Simulation summary

Calculations on VP4 (vanadium phosphide) (space group No. 12) with GGA-PBEsol yield an enthalpy of formation of -0.42 eV per atom.

With optB88-vdW, we obtain for Ta3Nb3As3Sb2P (space group No. 5) (at p = 4 GPa) a calculated energy gap of 0.00 eV.

Calculations on PtRhB2 (platinum rhodium boride) (space group No. 119) (at p = 4.5 GPa) with HSE yield a cell volume per atom of 13.0 A^3/atom.

Calculations on fluorite-type FeSi2 (+1.2% (001) biaxial strain) with PBEsol+DMFT yield a largest local d moment surviving at long times in the paramagnet of 0.299 μB, a maximum short-time (τ = 0) d-shell moment of 1.606 μB and a quasiparticle mass renormalization of 1.349.

Calculations on FrLuO2 (space group P63/mmc) with GGA-PBEsol yield a total (electronic + ionic) dielectric constant of 20.9.

With HSE, we obtain for Y3Au2In intermetallic (space group No. 123) (+2% (100) biaxial strain, out-of-plane dimension fixed) (remark: without LO-TO splitting) a maximum zone-center phonon frequency (no LO-TO splitting) of 159 cm-1.

Calculations on Hg3Zn3SeTe5 (space group No. 156) (at p = 1.5 GPa) with HSE yield a cell volume per atom of 30.2 A^3/atom.

Calculations on Sr2SeH2 (space group I4/mmm) with PBE0 yield a calculated direct gap E_g,dir of 3.959 eV.

Calculations on LiTiIrSn (space group F-43m) with r²SCAN+D3(BJ)-ATM yield a total (electronic + ionic) dielectric constant of 30.1.

Calculations on TiCoGe (titanium cobalt germanide) (space group No. 189) (+3.6% (0001) biaxial strain) with GGA-PBEsol yield a unit-cell parameter a of 6.305 Å, a length of lattice vector c of 3.555 Å, a density of 7.302 g/cm3, a mean NN distance of 2.453 Å, a minimum distance from Ti to its nearest neighbors of 2.595 Å and a maximum first-shell bond length around titanium of 3.275 Å. Experimentally, unstrained TiCoGe (Fe2P type, hexagonal, P-62m) has a = 6.222, c = 3.727 Å (X-ray diffraction).

Calculations on NaLiCdSnS3Se (space group No. 1) with evGW0@r²SCAN yield a calculated energy gap of 3.21 eV.

Calculations on BaSr2Mg6N6 (barium strontium magnesium nitride) (space group No. 162) with r²SCAN yield an electron effective mass m* of 0.53 m_0.

Calculations on rhombohedral LaCrO3 with GGA-PBEsol (remark: not the ground state; without LO-TO splitting) yield a maximum zone-center phonon frequency (no LO-TO splitting) of 694 cm-1.

Calculations on Li2LuAlO4 (space group I-42m) with TASK yield a calculated energy gap of 7.23 eV.

With GGA-PBEsol, we obtain for ZrTa intermetallic (space group No. 129) a cell volume per atom of 19.9 A^3/atom.

With SevenNet-l3i5 (machine-learned potential), we obtain for MgBeCu2F8 (magnesium beryllium copper fluoride) (space group No. 2) an enthalpy of formation of -2.40 eV per atom.

With GGA-PBEsol, we obtain for YSc2InN4 (yttrium scandium indium nitride) (space group No. 111) a harmonic mean of the directional hole effective masses of 2.615 m_0, a Voigt–Reuss–Hill shear modulus of 38.27 GPa, a Young's modulus E in the Hill approximation of 104.9 GPa, a highest Gamma-point phonon wavenumber of the calculated cell of 601.4 cm-1, an YSc3N4–YIn3N4 mixing energy (P-43m endmembers as reference) of -0.049 meV/atom and a Poisson's ratio (Voigt–Reuss–Hill average) of 0.371.

Calculations on MgScAlHfN4 (space group No. 10) with PET-OMAD-S (machine-learned potential) yield an enthalpy of formation of -1.57 eV per atom.

Calculations on Zn2Cd2STe3 (space group No. 5) with HSE yield a cell volume per atom of 29.4 A^3/atom.

Calculations on Pb6SSe3Te2 (space group No. 12) with r²SCAN yield a cell volume per atom of 30.8 A^3/atom.

With GGA-PBEsol, we obtain for Ba4SrAu2S4O4 (space group No. 71) an electron effective mass m* of 0.37 m_0.

Calculations on Hf2Ti2Se3S5 (space group P1) with DFT-LDA (remark: doubtful: it includes the strain energy of another functional's geometry) yield a HfTiS4–HfTiSe4 mixing energy (C2/c endmembers as reference) of 2.442 meV/atom.

Calculations on Mg2Cd2HgSe5 (magnesium cadmium mercury selenide) (space group No. 44) with r²SCAN yield a unit-cell parameter a of 4.305 Å, a b of 21.49 Å, a length of lattice vector c of 6.032 Å, a density of 5.171 g/cm3 and a mean NN distance of 2.600 Å.

With GGA-PBEsol, we obtain for Rb2LiIrI2Br4 (space group C2/m) a cell volume per atom of 32.2 A^3/atom.